Computed values

Ge at the Σ3 (112)[1-10] symmetric tilt grain boundary in fcc Ir, one solute atom per 0.72 nm²
functional: r2SCAN meta-GGA
remark: not checked against measurements
free-surface segregation energy from a substitutional site in bulk Ir (negative if bound) (solute left where the cleavage finds it): -2.25 eV